We ran optB88-vdW//rev-vdW-DF2 on CH3N surface species on a Ni2Al3(10-11) slab with aluminum termination (remark: the same calculation in rev-vdW-DF2 missed its lab check) and found that its formation energy taking CH4(g), NH3(g) and H2(g) as reference states is -0.43 eV.
When V_O-Y_Hf in ferroelectric orthorhombic hafnium oxide (charge 0, spin 1/2, on the O site with 3 Hf at a mean 2.10 Å, about C1 symmetry, nucleus: Y with 7 O at 2.21 to 3.01 Å, part of the defect, 3.79 Å from the atom with the most spin) is calculated with hybrid DFT (HSE06) (remark: hardly checked against measurements for such a metal; the electron may be partly the host's own; the isotropic part lacks core polarization), the isotropic part of the ⁸⁹Y hyperfine tensor is -75.0 MHz and the Y-89 axial HFCC b (A∥ = a_iso + 2b) is -6.38 MHz.
When [La(C4H5O6)(H2O)7]²⁺ in aqueous solution (square antiprismatic, singlet, ligand bound by 1 carboxyl O, protonated at alcohol O ×2 and carboxyl O; ligand, in any protonation state: L-tartrate) is calculated with B3LYP-D4/C-PCM with no outer waters, the harmonic wavenumber of the highest-frequency mode is 3839 cm-1.
We ran PBEsol (partly with r2SCAN force constants) + T-matrix and Boltzmann transport on Ir on Zn's site in ZnInGaO4 [R3m] (ordered model, charge +3, no free-carrier scattering, averaged over directions) (remark: the same calculation in r2SCAN missed its lab check on dopants that give free carriers; the defect's scattering is probably a little low; the real, disordered material conducts heat much less well) and found that its kL (300 K, defect conc. 1e17 cm⁻³) is 22.7 W m⁻¹ K⁻¹, its phononic thermal conductivity at 300 K with 1 × 10¹⁸ defects per cubic centimeter is 22.6 W m⁻¹ K⁻¹, its κL at 300 K with 1 × 10¹⁹ defects/cm³ is 21.1 W m⁻¹ K⁻¹, its lattice thermal conductivity at 300 K for a defect concentration of 1 × 10²⁰ cm⁻³ is 15.4 W m⁻¹ K⁻¹ and its phononic thermal conductivity at 300 K with 1 × 10²¹ defects per cubic centimetre is 7.91 W m⁻¹ K⁻¹.
When H_i-V_As in cubic aluminum arsenide (charge -2) is calculated with DFT (r2SCAN), the Al Bader charge averaged over 2 atoms located 4.1 Å from the center of the defect is 1.97 e, the As Bader charge averaged over 2 atoms located 4.4 Å from the center of the defect is -2.01 e, the As Bader charge averaged over 3 atoms located 4.7 Å from the center of the defect is -1.96 e and the Bader charge on a single Al atom at 5.1 Å from the defect centre is 1.95 e.
When an In atom (neighbours O at 2.13, 2.14, 2.17, 2.25 and 2.30 Å; H at 1.94 Å; nearest metal In at 3.16 Å; 1.94 Å from the defect) at an O vacancy holding one H (charge 0; as H on metal; the missing O was bonded to 3 In; nearest metals In at 2.0 Å, In at 2.1 Å, Ga at 2.4 Å, In at 2.6 Å and Ga at 3.1 Å) in amorphous In-Ga-Zn oxide (In:Ga:Zn = 2:3:1) is calculated with DFT (r2SCAN) (remark: not checked against measurements; a learned potential made the glass; it may ionize in a larger cell; this method's Ga and In couplings were 30 to 70% too small in two measured radicals; the isotropic part lacks core polarization; this form is never the stable one in HSE06), the isotropic hyperfine parameter a for In-115 is 286 MHz, the smallest-magnitude principal value of the ¹¹⁵In hyperfine tensor is 275 MHz, the ¹¹⁵In A-tensor principal value (middle by absolute value) is 275 MHz and the largest-magnitude principal value of the ¹¹⁵In hyperfine tensor is 308 MHz.
When the etch step (*Ge)2(*GeI)GeI + HI(g) → (*Ge)2GeI2 + *GeHI (HI breaking the Ge-Ge dimer bond) on Ge(100)(2×1) with two I atoms per dimer (one on each Ge) (1.28 nm² cell) is calculated with transition-state theory on HSE06-D3(BJ)//r2SCAN+rVV10 (remark: r2SCAN+rVV10 missed its lab check on barriers), the log10 of the rate of passage through the TS in s⁻¹ per free site from the gas-phase reactant at 1 Torr and 25 °C is -30.8, the log10 of the rate of passage through the TS in s⁻¹ per free site from the gas-phase reactant at 1 Torr and 250 °C is -16.4, the log10 of the rate of passage through the TS in s⁻¹ per free site from the gas-phase reactant at 1 Torr and 600 °C is -8.5, the log10 of the rate constant in s⁻¹ for reaction from the adsorbed state at 25 °C is -25.8, the log10 of the rate constant in s⁻¹ for reaction from the adsorbed state at 250 °C is -9.5 and the log10 of the rate constant in s⁻¹ for reaction from the adsorbed state at 600 °C is -0.9.
We ran r2SCAN+rVV10 on the etch step (*Si)3Si(OH) + HBr(g) → (*Si)2SiBr(OH) + *SiH (HBr breaking the Si-Si back bond) on OH-passivated Si(111) with one OH per outermost Si atom (1.15 nm² cell) and found that its zero-point energy correction to the reaction energy relative to the separated reactants is 0.08 eV.